PET-MAD-S 1.6 (machine-learned potential) run on HfTiBN [R3m, rhombohedral], +1% biaxial strain in the (0001) plane finished: strain energy = 3.244 meV atom⁻¹, mean biaxial stress (tension positive) = 4.332 GPa
PET-OMat-S (machine-learned potential) run on B2 iron monoaluminide, +1.6% biaxial strain in the (001) plane finished: strain energy = 3.006 meV atom⁻¹, mean biaxial stress (tension positive) = 2.471 GPa
rigid-ion Morse (force field) run on BaSrZr2O6 [Pmm2, orthorhombic], -1.5% biaxial strain in the (001) plane (remark: doubtful) finished: strain energy = 9.425 meV atom⁻¹, mean biaxial stress (tension positive) = -7.195 GPa
PET-MAD-S 1.6+D3(BJ) (machine-learned potential) run on In2Ga2S3Se [P3m1, trigonal], +1.5% biaxial strain in the (0001) plane finished: strain energy = 3.817 meV atom⁻¹, mean biaxial stress (tension positive) = 1.622 GPa
optB88-vdW run on InGaS2 [P-6m2], +4.5% biaxial strain in the (0001) plane, other dimensions held finished: strain energy = 31.12 meV atom⁻¹, mean biaxial stress (tension positive) = 3.997 GPa
PET-OMat-S (machine-learned potential) run on Cs2CdSe2O6 [R-3m], +1.5% biaxial strain in the (10-10) plane, other dimensions held finished: strain energy = 1.873 meV atom⁻¹, mean biaxial stress (tension positive) = 0.946 GPa
SevenNet-l3i5 (machine-learned potential) run on In3AlO6 [R3], -1.6% uniaxial strain along [0001] finished: strain energy = 1.740 meV atom⁻¹, uniaxial stress σ (positive in tension) = -2.902 GPa
MEAM (force field) run on L12 MnNi3 [Pm-3m, cubic], -2.25% biaxial strain in the (001) plane, other dimensions held finished: strain energy = 14.55 meV atom⁻¹, mean biaxial stress (tension positive) = -9.709 GPa
PET-OMAD-S (machine-learned potential) run on InNaO [P4/mmm, tetragonal], +2% biaxial strain in the (001) plane finished: strain energy = 3.750 meV atom⁻¹, mean biaxial stress (tension positive) = 1.704 GPa
PET-MAD-S 1.6+D3(BJ) (machine-learned potential) run on Cd3HgZn2Se6 [P3m1, trigonal], +1.5% biaxial strain in the (0001) plane, other dimensions held finished: strain energy = 4.002 meV atom⁻¹, mean biaxial stress (tension positive) = 1.599 GPa
rev-vdW-DF2 run on WMo2S6, 2D sheet, +0.8% biaxial strain in its plane finished: strain energy = 2.048 meV atom⁻¹, mean normal membrane stress (tension positive) = 1.388 N/m
DFT-PBE run on ordered Sn0.5Ge0.5 [P63mc, hexagonal], +1.2% biaxial strain in the (11-20) plane finished: strain energy = 2.639 meV atom⁻¹, mean biaxial stress (tension positive) = 1.153 GPa